Computed values

AlGdO3 (P6_3/mmc) / r²SCAN / ρ_calc: 6.33 g/cm3 / energy above the convex hull of competing phases: 159 meV atom⁻¹ / E_coh: 6.64 eV per atom; vs observed: AlGdO3 (perovskite, Pnma): density = 7.4 g/cm³ (theoretical full density)
Cs12Ag5CuGeTa5Te5S19 (P1), neutral Ag vacancy, Ag-rich / r2SCAN+rVV10 / ΔEf: 1.22 eV
AlNiSi (F-43m), (100) surface plane, without spin polarization / r²SCAN / WF: 4.16 eV
PdPtGe (I-4m2) / r²SCAN / heat of formation: -0.46 eV per atom
AlBBeO7Y2 (P2_1) / DD-r2SCANH with spin-orbit coupling / energy by which the lowest direct gap exceeds the band gap with the DD-r2SCANH functional: 0.06 eV
Nd2Pt2Th (C2/m) / r²SCAN / ρ_calc: 11.04 g/cm3 / energy above the convex hull of competing phases: 26 meV atom⁻¹ / density of states at the Fermi level: 0.72 per eV per atom
PdPtSe2 (P42/m), (120) surface / r2SCAN+rVV10 / E_surf: 1.03 J m-2
Cd7PdCl12F6 (P312) / HSE06+D3 / calculated energy gap: 2.96 eV
NiSb2Y (P4/nmm) / r²SCAN / net spin moment: 0.00 μ_B/atom
Ag32O16N15S8Cl (P1) / r2SCANh / heat of formation: -0.05 eV per atom
Ba3O7PbZr (I4mm) / r²SCAN (remark: no self-trapped carrier was found) / self-trapping energy of the electron polaron: 0.00 eV
NbSi2Ta3 (Fmm2), (101) surface plane / r²SCAN / E_surf: 2.61 J m-2
Sr2HgTe2 (P4/nmm) / r2SCAN+rVV10 / heat of formation: -1.55 eV per atom
Al24Ge4O48SnTc (P2) / r²SCAN (remark: the magnetic order is undecided) / net spin moment: 0.04 μ_B/atom
AlCuN4Si2 (Pc), Ni_Si defect / the study of a defect (r2SCAN, against HSE06's band edges) / defect formation enthalpy at mid-gap EF under the growth conditions most favourable to the defect: 1.30 eV
B8BiHf4Ta2Tl (C2/c) / r²SCAN / elongation of the Wulff polyhedron: 1.18 / degree of flatness of the equilibrium particle shape: 15.49 / percentage of total facet area from the dominant form in the equilibrium morphology: 89 % / area-weighted mean surface energy from the Wulff construction: 0.33 J m-2 / Wulff shape sphericity Ψ: 0.33